Computed values

HfSnS2Se2, two-dimensional structure by HSE06 (remark: doubtful: the step to a band edge, which was taken from another method's bands, may not hold here) -> calculated minimum direct energy gap 1.050 eV